DFT results

Calculations on oxygen-site nitrogen next to oxygen-site fluorine in monoclinic zirconia (most stable geometry for each charge state) with HSEsol (remark: the pair may not be bound; its two charges lie on unlike sites or axes; not checked against measurements) yield a (+3/0) thermodynamic transition level above the valence band edge of 1.64 eV, a dε(+3/0)/dP, referenced to the VBM of 2 meV/GPa and a pressure coefficient of the (+3/0) transition level relative to the conduction band, as depth below the CBM of 5 meV/GPa.